compound & space group & case & theory & remark & net spin moment of the cell [μB] & largest spin moment on one atom [μB] \\
\hline
In6GaAlN8 & Cm & neutral In vacancy (site 6 of 6), 32-atom cell & DFT (PBEsol) & - & 2.995 & 0.583 \\
Ba$_3$SrFe$_2$O$_9$ & No. 164 & neutral O vacancy (6-fold site), 45-atom host supercell & MS-B86bl & not the ground state & 16 & 2.260 \\
FeIr$_4$ZnGa$_2$ & No. 123 & Sn incorporated on the Ga sublattice (site 1 of 2), on 1 of 8 sublattice sites & DFT (PBEsol) & - & 17.29 & 3.197 \\
fergusonite LaNbO4 & C2/c & Se substituting for Nb, 1 in 4 & DFT (r2SCAN) & - & 1 & 0.276 \\
NaAgC2N2 & R-3m & Cd substituting for Ag, 1 in 4 & DFT (PBEsol) & doubtful & 0.408 & 0.010 \\
alpha-KB$_3$H$_8$ & - & Zn incorporated on the B sublattice (4-fold site), x_Zn = 16.7% & MGGAC & - & 0.999 & 0.211 \\
Cu2MnSbS4 & I-42m & neutral Sb vacancy, 32-atom cell & hybrid DFT (HSE06) & - & 14.71 & 4.321 \\
Ga$_3$N$_2$As & No. 186 & neutral Ga vacancy (next to 3 N), 48-atom host supercell & B3PW91 & doubtful & 0.500 & 0.093 \\